Task: estimate the transition-state theory on HSE06-D3(BJ)//r2SCAN+rVV10 result for the etch step (*O)2SiF2 + F(g) → (*O)SiF3 + *O• (F• breaking the Si-O back bond, from the Si side) on a-SiO2 surface, F surface density 4.1 nm⁻² (Si site with initial d(Si–F) = 1.56, 1.58 Å and d(Si–O) = 1.60, 1.61 Å, 1.45 nm² supercell) (remark: this method missed its lab check on barriers; one patch of a glass that a learned potential made; one site of one small amorphous model; semilocal DFT tends to lower or remove radicals' barriers; the surface is metastable, as it has a lower form).
Answer: log10 of the reaction rate per free site (s⁻¹) from the gas at 1 Torr and 25 °C 3.5, log10 of the reaction rate per free site (s⁻¹) from the gas at 1 Torr and 250 °C 3.7, log10 of the reaction rate per free site (s⁻¹) from the gas at 1 Torr and 600 °C 3.8, base-10 logarithm of the forward rate constant in s⁻¹ at 25 °C, with the adsorbed state as the initial state 9.1 and base-10 logarithm of the forward rate constant in s⁻¹ at 250 °C, with the adsorbed state as the initial state 10.4

Q: What does HSE06 give for oxygen vacancy (V_O) in amorphous indium tungsten zinc oxide with In:W:Zn = 3:1:2 (site-averaged, EF at the CBM, relative to ½O2) (remark: a learned potential made the glass; not checked against measurements; single trapped electrons weren't searched, and may be lower in hybrids; some of its traps are shallow in r2SCAN, and may ionise in a larger cell; at some sites another trap is over 1 eV lower)?
A: The formation energy in charge state 0 is 3.36 eV.